DFT results

rev-vdW-DF2 run on loss of one H atom from adsorbed CH₃CHCH₃ to the surface, forming CH₃CHCH₂* and H*, on Al-terminated Al₃Ti(110) finished: C-H bond length in the transition state (breaking bond) = 1.58 Å, magnitude of the TS imaginary frequency with the slab atoms held fixed = 925 cm^-1, Q_ads^TS (Bader, net) = -0.78 e, ZPE difference between transition state and initial state = -0.18 eV
harmonic transition-state theory on RPBE//rev-vdW-DF2 run on reaction Al(CH3CH(CH2)CH3)3* → Al(CH3CH(CH2)CH3)2* + CH3CH(CH2)CH3* on Al-terminated θ-CuAl2(001) (remark: no saddle, as the path falls straight to the products) finished: lg(k_rev/s⁻¹) at 300 °C, site-normalised, unit coverages = 4.1, log10 of the reaction probability per gas-surface collision at 300 °C = -12.1
hybrid DFT (HSE06) run on tetragonal BaTiO3 in P4mm, interstitial Cr (remark: the perfect host is probably unstable at 0 K; a lower state may be missing; less sure for a partly filled d or f shell; a charge may not be stable; an unsure finite-size correction; the host's gap is unsure; this method missed its lab check) finished: trap level Et − Ev (6+/5+) = 0.27 eV, trap depth Ec − Et (6+/5+) = 3.10 eV
PBEsol ΔSCF on r2SCAN+rVV10 geometries run on amorphous SiO₂ with a surface OH density of 4.1 nm⁻², C atom (in a molecule with no bond to the surface; bonded to H, 2 C and Hf; one of 8 alike) of intact adsorbed Hf(MeCp)2Me(OMe), coverage 0.69 × 10¹⁴ cm⁻² (remark: its lab check passed, but had no case like this; one small patch, and a learned potential made the glass; the surface is metastable, as it has a lower form) finished: binding energy Eb of the carbon 1s level with respect to the vacuum level of the surface without adsorbates (calibrated to one measured line) = 290.07 eV
r2SCAN+rVV10 run on amorphous InGaZnO₄ with a surface OH density of 6.9 nm⁻², Cl atom (bonded to Hf; accepting an H bond from O; Cl-Hf 2.43 Å) of intact adsorbed HfCl4, coverage 0.86 × 10¹⁴ cm⁻² (remark: one small patch, and a learned potential made the glass; the surface is metastable, as it has a lower form; a bond of the surface opens) finished: acceptor···H separation in the H bond accepted from O–H = 2.43 Å, vertical position with respect to the top non-H surface atom prior to adsorption = 1.7 Å
ωB97M-V//ωB97X-D3(BJ) run on gaseous IrMeF2⁺, cation of: difluoro(methyl)iridium finished: 2S+1 (ground state) = 4
HSE06 on r2SCAN geometries run on SiC in F-43m, interstitial Na at the antiphase boundary on (110), after sliding sideways from the ideal structure, charge +1 (remark: not checked against measurements) finished: E_seg at the most favorable fault site, negative for attraction to the fault = -0.666 eV
RPBE//rev-vdW-DF2 run on the reaction CH3C(CH3)OH* → CH3C(CH3)O* + H* on Ni(111) (remark: not checked against measurements) finished: ΔE of reaction with adsorbates at infinite separation = -0.39 eV
optB88-vdW//rev-vdW-DF2 run on elementary step cyclo[C(CH₂CH₂)CH(O)CHCHCHCH]* → cyclo[C(CHCH₂)CH(O)CHCHCHCH]* + H* on the Ru(10-15) surface (remark: not checked against measurements) finished: ΔE of reaction with adsorbates at infinite separation = -0.57 eV
r2SCAN+rVV10 run on t-phase Hf₀.₅Zr₀.₅O₂ (P42/nmc) with 18.8% Sm (cation-site basis) and 4.69% compensating O vacancies (O-site basis), unstressed, disorder represented by a single Hf₁₃Zr₁₃Sm₆O₆₁ quasirandom cell (remark: the tetragonal cell is distorted, and is tetragonal only on average; nearer to cubic than to tetragonal) finished: volume per cation site = 34.33 Å³
scalar-relativistic CCSD(T) run on an isolated pair of neutral Na and Ta atoms, lowest electronic state found, relative to the separate atoms (remark: not checked against measurements; lacks spin-orbit coupling, which matters here) finished: interaction energy at a separation of 0.9 Å = 139.7 eV, interaction energy at a separation of 1 Å = 92.24 eV, interaction energy at a separation of 1.1 Å = 61.97 eV, interaction energy at a separation of 1.2 Å = 41.59 eV, interaction energy at a separation of 1.3 Å = 27.48 eV, interaction energy at a separation of 1.4 Å = 18.33 eV
RPBE//rev-vdW-DF2 run on the reaction SiI3N(CH3)2* → SiI2N(CH3)2* + I* on Si-terminated Mo3Si(110) (remark: an adsorbate has partly split; DFT didn't follow the whole path; the reactant is unbound in this method, so this means little; the top lies below the separated reactants or products) finished: activation barrier relative to the adsorbed reactant = -0.09 eV
PBE0-D3(BJ)/SMD//B3LYP-D4 run on aqueous cleavage of the Si-Si bond of Si(OH)-Si under the dimer of a nine-atom cage cut from Si(100) and capped with H (a cluster model of silicon) by F⁻, microsolvated by 3 extra waters, 1 mol/L etchant, associative route (remark: this method missed its lab check) finished: Gibbs free energy of the reactant complex relative to the separated reactants at 25 °C = 15.8 kJ mol⁻¹, Gibbs free energy of the first transition state (Si-F bond formation) relative to the separated reactants at 25 °C = 45.2 kJ mol⁻¹, Gibbs energy change from the separated reactants to the first intermediate (adduct) at 25 °C = 31.7 kJ mol⁻¹, free energy of the second transition state (Si–Si bond breaking) with respect to the isolated reactants at 25 °C = 56.8 kJ mol⁻¹, relative free energy of the bond-cleaved second intermediate bearing a new group on its center (25 °C, sum of isolated reactants set to zero) = 53.2 kJ mol⁻¹, relative Gibbs energy of the third transition state (hydrogen transfer, 25 °C, separated reactants = 0) = 52.5 kJ mol⁻¹
r2SCAN+rVV10 run on (Y,Sc):HfO₂, tetragonal P42/nmc, 6.25% Y plus 6.25% Sc cation-site substitution with compensating vacancies on 3.12% of O sites, unstressed, disorder represented by a single Hf₂₈Y₂Sc₂O₆₂ quasirandom cell (remark: the tetragonal cell is distorted, and is tetragonal only on average) finished: volume per cation site = 33.19 Å³
r2SCAN+SOC run on Lu3Pd4 in R-3, r2SCAN structure finished: Fermi velocity averaged over the Fermi surface = 4.98 ×10⁵ m/s
PBEsol ΔSCF on r2SCAN+rVV10 geometries run on bare α-Al2O3(0001), surface Al atom (bonded to 3 O, and to 2 Cl of the adsorbate; 0.5 Å above the adsorbate-free surface's top heavy atom) beside reacted Si2Cl6 (split into Cl5Si2 (on Al and O) and Cl (on Al)), coverage 0.73 per nm² (remark: its lab check passed, but had no case like this; its calibration, in a metal, may not carry over; other products may be lower) finished: binding energy Eb of the aluminum 2p3/2 level with respect to the vacuum level of the surface without adsorbates (calibrated to one measured line) = 79.09 eV
r2SCAN+rVV10 run on cerium-doped Hf₀.₅Zr₀.₅O₂ in the polar Pca2_1 phase, Ce on 12.5% of cation sites, ε_biax = 0%, (111) film, one Hf₁₄Zr₁₄Ce₄O₆₄ SQS, monodomain, axes: 1 long, 3 along P (P = 0 in fluorite) (remark: not checked against measurements) finished: 33 component of the piezoelectric stress tensor e = -1.57 C/m2, 31 component of the piezoelectric stress tensor e = -1.46 C/m2, 32 component of the piezoelectric stress tensor e = -1.52 C/m2, 15 component of the piezoelectric stress tensor e = -0.16 C/m2, 24 component of the piezoelectric stress tensor e = 0.69 C/m2
HSE06 ΔSCF on r2SCAN geometries run on a-Ga-Zn-O (cation ratio Ga:Zn = 1:1), O atom (neighbours Ga at 1.80 Å (which has 4 O), Zn at 1.88 Å (4 O), Zn at 2.03 Å (4 O)), defect-free, melt-quenched sample 2 (remark: not checked against measurements; a learned potential made the glass) finished: O 1s core-level binding energy shift relative to the O average in the defect-free film = -0.23 eV
scalar-relativistic CCSD(T) run on isolated system of one neutral oxygen atom and one neutral arsenic atom, collision treated classically, repulsive wall only, lowest state found, as a function of relative translational energy (remark: not checked against measurements) finished: cross section for momentum transfer at an energy of 100 eV = 2.47 Å², cross section for momentum transfer at an energy of 300 eV = 1.46 Å², cross section for momentum transfer at an energy of 1000 eV = 0.680 Å², cross section for momentum transfer at an energy of 3000 eV = 0.305 Å²
RPBE run on Ti solute at the Σ5(310)[001] STGB in bcc Mo, 1 solute atom per 0.78 nm² (remark: only its sign in r2SCAN was checked against measurements) finished: ΔW_sep per solute atom (Rice-Wang), solute at the most stable site of either fracture surface, negative for embrittlement = -0.40 eV
hybrid DFT (HSE06) run on wurtzite GaN, V_{Ga}-V_{N} pair, ground-state structure at each charge state q (remark: its two charges lie on unlike sites or axes; not checked against measurements) finished: trap level Et − Ev (1−/2−) = 1.83 eV, pressure coefficient of ε(-1/-2) − EV = -1 meV/GPa, d[EC − ε(-1/-2)]/dP = 39 meV/GPa
r2SCAN-D4//ωB97X-D3(BJ) run on gaseous Fe(CO)2, name: dicarbonyliron (remark: not checked against measurements) finished: vertical ionization potential = 6.66 eV
RPBE//r2SCAN+rVV10 run on (110)-oriented ZnF₂ surface, reaction Zn* + 2 F* + 2 SiI4(g) → Zn vacancy + ZnI2(g) + 2 SiFI3(g) at a top Zn atom (originally bonded to 5 F), A = 1.65 nm² per surface cell (remark: r2SCAN+rVV10 missed its lab check on which materials etch) finished: overall ΔE per removed atom = -0.88 eV
ωB97M-V//r2SCAN+rVV10 run on crystalline ZnO in P63mc, etch reaction ZnO(s) + 2 HCl(g) + 2 THF(g) → ZnCl2(THF)2(g) + H2O(g) (remark: only r2SCAN+rVV10 has a lab check's verdict) finished: overall ΔE per removed atom = -1.63 eV